ScAlB2N4 (P3m1), 1 + 1 superlattice by PBE (remark: doubtful: it includes the strain energy of another functional's geometry) -> formation energy from the elements -1.0 eV/atom
iron monoboride (Cmcm) by PET-OMat-S (machine-learned potential) -> formation energy from the elements -0.4 eV/atom [measured: FeB (Pnma): formation enthalpy = -0.3686 eV/atom (298 K)]
lanthanum scandium aluminum oxide (LaScAl2O6) (P4/mmm), 2 + 2 superlattice by PBEsol -> m_h* (harmonic average over directions) 1.813 mₑ
ZnSiS3 (Cc) by HSE06@PBE -> computed electronic band gap 3.6 eV